Calculated properties

We ran r2SCAN and r2SCAN+rVV10 on KLaGeSe4 (P21) (remark: signs depend on the cell's orientation) and found that its r22^ion is -1.37 pm/V, its r32^ion is 0.97 pm/V, its r52^ion is -0.88 pm/V, its r12^ion is 0.24 pm/V, its r61^ion is 0.18 pm/V and its r43^ion is 0.05 pm/V.